Calculated properties

formula & symmetry & case & method & remark & result \\
\hline
NbS$_6$VZr & P3m1 & - & DFT-LDA & - & N(E) within ~0.2 eV of E$_F$ 0.479 states/eV per atom; spin polarization near the Fermi level 22.99 %; highest spin moment of any atom 0.963 Bohr magnetons \\
Al$_2$BaNbO$_6$ & I-42m & at 2 GPa & revTPSS & - & N(E) within ~0.2 eV of E$_F$ 0.513 states/eV per atom \\
Al$_2$Nb & P6$_4$22 & - & HSE06 hybrid DFT & - & N(E) within ~0.2 eV of E$_F$ 0.518 states/eV per atom \\
Cu$_8$Ru & I4/mmm & - & DFT (PBEsol) & - & N(E) within ~0.2 eV of E$_F$ 0.681 states/eV per atom \\
TiWNiAl5 & P2 & +1.5% uniaxial strain along [010] & DFT (PBEsol) & - & N(E) within ~0.2 eV of E$_F$ 0.617 states/eV per atom; strain energy E$_s$ 2.729 meV atom⁻¹; uniaxial stress σ (positive in tension) 4.092 GPa \\
Co2AlSi2 & P-3m1 & - & MS0 & - & N(E) within ~0.2 eV of E$_F$ 0.288 states/eV per atom \\
AuHfZn$_4$ & P6/mmm & -2.4% uniaxial strain along [0001] & HSE06 hybrid DFT & - & N(E) within ~0.2 eV of E$_F$ 0.280 states/eV per atom \\
AgAsHfSi & P4/nmm & - & HSE06 hybrid DFT & - & N(E) within ~0.2 eV of E$_F$ 0.150 states/eV per atom \\
CO & F-43m & - & rev-vdW-DF2 & - & N(E) within ~0.2 eV of E$_F$ 0.287 states/eV per atom; Fermi velocity averaged over the Fermi surface 4.194 10⁵ m/s; E − E(P213) 2510 meV atom⁻¹ \\
CGaMo$_2$ MAX phase & - & -0.8% uniaxial strain along [0001] & DFT (PBEsol) & - & N(E) within ~0.2 eV of E$_F$ 0.558 states/eV per atom; strain energy E$_s$ 0.335 meV atom⁻¹; uniaxial stress σ (positive in tension) -1.187 GPa \\
AuSn & P2$_1$/m & - & HSE06 hybrid DFT & - & N(E) within ~0.2 eV of E$_F$ 0.336 states/eV per atom; Fermi velocity averaged over the Fermi surface 12.10 10⁵ m/s \\
CuAsSe4 & C2/m & +1.8% shear strain between [100] and [010] & HSE06 hybrid DFT & - & N(E) within ~0.2 eV of E$_F$ 0.419 states/eV per atom \\
In3AuAl3Ge2 & P-62m & -1.2% biaxial strain in the (10-10) plane & HSE06 hybrid DFT & doubtful & N(E) within ~0.2 eV of E$_F$ 0.301 states/eV per atom \\
NpPd$_2$Si$_2$ & I4/mmm & +3.6% biaxial strain in the (110) plane, other dimensions held & HSE06 hybrid DFT & not the ground state; doubtful: the cell isn't fully relaxed & N(E) within ~0.2 eV of E$_F$ 0.495 states/eV per atom; spin polarization near the Fermi level -9.44 %; highest spin moment of any atom 3.849 Bohr magnetons; strain energy E$_s$ 40.72 meV atom⁻¹; average of the two in-plane principal stresses (tension taken as positive) 9.334 GPa \\
NiZn$_4$Zr$_5$ & P4/mmm & - & DFT-LDA & doubtful: the average over energy may be far from the value at the Fermi level itself, and can even change the other way & N(E) within ~0.2 eV of E$_F$ 0.775 states/eV per atom \\
Ru$_3$TaTi$_2$ & Cmmm & - & r2SCAN meta-GGA & - & N(E) within ~0.2 eV of E$_F$ 0.577 states/eV per atom \\
LaV2Si2C & P4/mmm & on the lattice of LaW2Si2C & r2SCAN+rVV10 & - & N(E) within ~0.2 eV of E$_F$ 0.674 states/eV per atom \\
Ti2Ni7 & C2/m & - & DFT (PBEsol) & - & N(E) within ~0.2 eV of E$_F$ 0.976 states/eV per atom \\
HfPTi & P-62m & -1% uniaxial strain along [11-20] & r2SCAN meta-GGA & - & N(E) within ~0.2 eV of E$_F$ 0.812 states/eV per atom; strain energy E$_s$ 1.208 meV atom⁻¹; uniaxial stress σ (positive in tension) -2.473 GPa \\
Co$_5$Nb$_3$Ti$_2$ & P4/mmm & - & DFT (PBEsol) & - & N(E) within ~0.2 eV of E$_F$ 0.880 states/eV per atom; isotropic shear modulus μ (Hill approximation) 70.23 GPa; Young's modulus (Voigt–Reuss–Hill average) 190.1 GPa; single-crystal elastic constant C11 324.6 GPa; single-crystal elastic constant C12 147.6 GPa; single-crystal elastic constant C13 171.3 GPa \\
ordered Hf$_{0.5}$Ti$_{0.5}$SSe & P-3m1 & +1% biaxial strain in the (0001) plane, other dimensions held & DFT-LDA & - & N(E) within ~0.2 eV of E$_F$ 0.250 states/eV per atom \\
La$_4$Mg$_3$Sn & R-3m & - & DFT-LDA & - & N(E) within ~0.2 eV of E$_F$ 1.055 states/eV per atom \\
SnTaTi$_2$ & P4$_2$/mmc & +2% biaxial strain in the (001) plane, other dimensions held & HLE17 & - & N(E) within ~0.2 eV of E$_F$ 1.878 states/eV per atom \\
P$_2$Po$_3$ & R-3m & - & r2SCAN+D3(BJ) & - & N(E) within ~0.2 eV of E$_F$ 0.112 states/eV per atom \\